First-principles data

gas-phase EI fragmentation TaO2I + e⁻ → [TaOI]⁺ + O + 2e⁻; B2GP-PLYP-D3(BJ)//ωB97X-D3(BJ) (remark: not checked against measurements); thermochemical threshold energy at 0 K: 14.70 eV
the gas-phase dissociation WClBr2 → WBr2 + Cl; B2GP-PLYP-D3(BJ)//ωB97X-D3(BJ) (remark: not checked against measurements); bond dissociation energy at 0 K: 4.50 eV
Al6Re (Cmcm), Al vacancy, the 8g Al site; PBEsol + defect scattering theory (remark: not checked against measurements; only the initial slope, as a whole at.% may add far less; may not be converged with the cell's size); residual resistivity in the dilute limit (averaged over directions): 42.7 μΩ cm per at.%
sapphire (aluminum oxide), Mg_Al defect, charge +1, spin 1, about C1 symmetry, nucleus: Al with 6 O at 1.83 to 1.99 Å, 6.31 Å from the atom with the most spin; DD-PBE0 on HSE06 geometries; quadrupole coupling eQVzz/h of ²⁷Al: -2.53 MHz; net spin on the atom (in its Voronoi cell): -0.009 electrons
bare W(110), reaction CH3S* → CH3* + S* at a full inhibitor layer of methanethiol (bound by MeSH → CH3S* + ½ H2; 8.1 per nm²), 1.48 nm² cell; transition-state theory on optB88-vdW//r²SCAN+rVV10 (remark: r2SCAN+rVV10 missed its lab check on layers' densities and losses; a higher saddle may lie on the way; other bonds change too; the products may lie far above their lowest places); log10 of the reverse rate constant in s⁻¹ (250 °C): 6.9
diamond cubic silicon (Fd-3m, No. 227), Zn_Si defect, q = -1, S = 1/2, approximate Cs symmetry; HSE; net spin on all the Si atoms: 0.87 electrons; net spin on all the Zn atoms: 0.13 electrons
reaction [VO(OH)3] + C3H4O4 ⇌ [VO(C3H2O4)(OH)(H2O)2] in aqueous solution, ligand, in any protonation state: malonate; r²SCAN-D4/SMD//B3LYP-D4 with no outer waters (remark: not checked against measurements, and ωB97M-V/SMD's mean absolute error on binding constants is 8.1 log units); log10 of the equilibrium constant at 25 °C: -3.0
Ru at the Σ13 (431)[-111] symmetric tilt grain boundary in fcc Cu, one solute atom per 0.98 nm²; r²SCAN (remark: only its sign was checked against measurements); Rice-Wang change in the work of separation per solute atom (negative if embrittling) (solute at its most stable site on either fracture surface): 0.13 eV; change in the work of separation per area (solute at its most stable site on either fracture surface): 0.02 J/m²
gas-phase dissociative electron attachment e⁻ + GaH2(NHtBu) → GaH(NHtBu) + H⁻; r²SCAN-D4//ωB97X-D3(BJ) (remark: not checked against measurements); thermochemical threshold energy at 0 K: 2.66 eV
aqueous cleavage of the Si-O bond of Si(CH=CH2)(OH)2-OSiH3 (a cluster model of a low-k film or a silane's monolayer) by HF2⁻, associative pathway, 3 additional explicit waters, etchant concentration 1 mol/L; ωB97M-V/SMD//B3LYP-D4 (remark: this method missed its lab check); Gibbs energy barrier at 25 °C (largest rise from the reactants or any minimum reached first): 49.5 kJ/mol; log10 of the Eyring rate per bond in s⁻¹ (25 °C, 1 mol/L of etchant): 4.1; log10 of the second-order Eyring rate constant per bond in L mol⁻¹ s⁻¹ (25 °C, dilute limit): 4.1
OH adsorbed on amorphous InGaZnO4 with 6.9 OH per nm², non-dissociative adsorption, θ = 0.86 nm⁻²; r²SCAN+rVV10 (remark: one small patch, and a learned potential made the glass; the surface is metastable, as it has a lower form); shortest bond from adsorbate O to surface Ga: 1.91 Å; largest change in O-H bond length on adsorption: -0.010 Å
H-covered Ge(110) surface, apart from the reacting sites, reaction AsCl3(g) → AsCl2* + Cl* (dissociative adsorption) at two bonded surface atoms (bare Ge and bare Ge), surface supercell of 1.36 nm²; r²SCAN+rVV10; zero-point correction to the activation barrier (from the adsorbed state): -0.01 eV; zero-point correction to the transition-state energy (relative to the separated reactants): 0.01 eV; zero-point correction to the adsorption energy before reaction: 0.01 eV; zero-point correction to the reaction energy (from the separated reactants to the product): 0.03 eV
Y3GaC (Pm-3m, No. 221), r2SCAN-relaxed structure; r²SCAN + Boltzmann transport with a constant relaxation time (remark: this method missed its lab check on Hall coefficients for a constant mean free path; its Fermi surface is small, so slight doping could change this greatly); ordinary weak-field Hall coefficient at 295 K (negative if electron-like): -373 ×10⁻¹⁰ m³/C
gas-phase protolysis Ni(acac)2 + HCl → Ni(acac)Cl + Hacac, Hacac: acetylacetone (enol), acac: acetylacetonate; ωB97X-D3(BJ) (remark: a ground state's spin is unsure); Ni-O distance (reacting bond in the first reactant): 1.93 Å; Ni-O Mayer bond order (reacting bond in the first reactant): 1.03; Hirshfeld charge on the Ni in the first reactant: 0.42 e
clean Ru(0001) surface, reaction MoCl5 → MoCl4* + Cl* at a full inhibitor layer of aniline (bound by aniline → C6H6N* + ½ H2; 1.9 per nm²), 1.57 nm² surface unit cell, gas-phase pressure of 10 Pa; transition-state theory on rev-vdW-DF2//r²SCAN+rVV10 (remark: not checked against measurements; an unconfirmed saddle; its electronic state is in doubt; other bonds change too; the inhibitors move aside, over an unknown barrier; with estimated vibrations); log10 of the net rate per site in s⁻¹, ignoring competing reactions (250 °C): 4.1; log10 of the net rate per site in s⁻¹, ignoring competing reactions (400 °C): 4.1; log10 of the net rate per site in s⁻¹, ignoring competing reactions (550 °C): 4.0
gas-phase dissociation ZnCl2(NHMe2) → ZnCl2 + HNMe2; B2GP-PLYP-D3(BJ)//ωB97X-D3(BJ) (remark: not checked against measurements); bond dissociation energy at 0 K: 1.11 eV